Computed values

At the LDA level, CSiV2 (R-3m, No. 166) (+2.25% biaxial strain in the (0001) plane) (remark: doubtful: the average over energy may be far from the value at the Fermi level itself, and can even change the other way) shows a N(E) within ~0.2 eV of EF of 1.026 states/eV per atom.
At the HSEsol level, a 2D slab of GeSe shows an ionization energy of 5.22 eV.
At the LDA level, PtS4Sn (P2/m, No. 10) (-1% biaxial strain in the (001) plane) shows a calculated electronic band gap of 0.54 eV.
According to GGA-PBEsol, C5Si3Ti2 (P3m1, No. 156) (-0.5% uniaxial strain along [0001]) (remark: without LO-TO splitting) has a highest optical phonon frequency at Γ of 854 cm^-1.
At the PBE+U level, O6Pb2SnTi (P4/mmm, No. 123) shows a calculated electronic band gap of 1.95 eV.
According to PET-OMAD-S (machine-learned potential), C2GeTi3 (P6_3/mmc, No. 194) (+2.4% biaxial strain in the (0001) plane, other dimensions held) has a strain energy Es of 17.44 meV/atom and a ⟨σ∥⟩ (tension positive) of 9.237 GPa.
At the r²SCAN level, Al2C4Hf3Nb3 (P3m1, No. 156) (at 4 GPa) shows a N(E) within ~0.4 eV of EF of 0.299 states/eV per atom.
According to PW91, L12 Cu3Pt has a cell volume per atom of 12.9 Å3/atom.
At the GGA-PBE level, a 2D slab of ordered NbMoS2.5Se1.5 (+3% biaxial strain in its plane) shows a mean NN distance of 2.482 Å, a distance between the outermost atomic planes of 3.402 Å, a shortest Mo nearest-neighbour distance of 2.432 Å and a first-shell Mo bond distance (max.) of 2.586 Å.
According to PET-OMat-S (machine-learned potential), CoFeMnNi (Pmmm, No. 47) has a cell volume per atom of 10.8 Å3/atom.
According to PET-MAD-S 1.6 (machine-learned potential), GeHfN8Si4 (I-4, No. 82) (+1% uniaxial strain along [001]) has a cell volume per atom of 10.7 Å3/atom.
According to r²SCAN, Be3Cd3S5Se (P3m1, No. 156) (-1% uniaxial strain along [0001]) has a cell volume per atom of 20.1 Å3/atom.